MgIr2Ga (P4/mmm)
functional: BLYP
remark: doubtful: it includes the strain energy of another functional's geometry
formation energy per atom: -0.43 eV per atom

BiCl4Sc3Se4 (Cm)
functional: LDA
remark: doubtful: it includes the strain energy of another functional's geometry
formation energy per atom: -1.73 eV per atom

CdPbSe4Sn2 (Pmmm)
functional: N12
formation energy per atom: -0.40 eV per atom

Pt2SiGe (Pmc21)
functional: r²SCAN
formation energy per atom: -0.57 eV per atom

GeO8Si2Sn (C2/m)
functional: PBEsol
formation energy per atom: -2.21 eV per atom

Al2TaW5 (P-4m2)
functional: optB88-vdW
formation energy per atom: -0.10 eV per atom

AuCl2IK2Rb2 (P2/m)
functional: r²SCAN+SOC
formation energy per atom: -1.59 eV per atom

Ga2SbAs (Cm)
functional: PBEsol
formation energy per atom: -0.11 eV per atom

Ca2RuZn3 (R-3m)
functional: r²SCAN
formation energy per atom: -0.26 eV per atom

AlCo4Ti (F-43m)
functional: PBEsol
formation energy per atom: -0.33 eV per atom

CHf3N3W (Amm2)
functional: PBEsol
formation energy per atom: -1.27 eV per atom

C2InNb4Se (P-6m2)
functional: SevenNet-l3i5 (machine-learned potential)
formation energy per atom: -0.58 eV per atom

C3TaTiW (P3m1)
functional: r²SCAN+rVV10
formation energy per atom: -0.60 eV per atom

BeHgCdSe3 (Imm2)
functional: PBEsol
formation energy per atom: -0.46 eV per atom

HHgI (P1)
functional: SG4
remark: doubtful: it includes the strain energy of another functional's geometry
formation energy per atom: -0.18 eV per atom

GeMg2P4Si (I-4)
functional: r²SCAN
formation energy per atom: -0.46 eV per atom

CdMg2Pt3Zn2 (Immm)
functional: SevenNet-0 (machine-learned potential)
formation energy per atom: -0.56 eV per atom

AgAl2CuS2Te2 (C2)
functional: LDA
formation energy per atom: -0.56 eV per atom

RbLaSSe (R3m)
functional: HSE06
formation energy per atom: -2.05 eV per atom

HMgPRa (P3m1)
functional: PBEsol
formation energy per atom: -0.74 eV per atom

AsInS3Se (P1)
functional: PBEsol
formation energy per atom: -0.19 eV per atom

AlSSi (R-3m)
functional: r²SCAN+rVV10
formation energy per atom: -0.72 eV per atom

Zn2Si (Fm-3m)
functional: RPA@r²SCAN
formation energy per atom: 0.15 eV per atom

Br2FHRb4 (P2/m)
functional: SevenNet-0 (machine-learned potential)
formation energy per atom: -1.59 eV per atom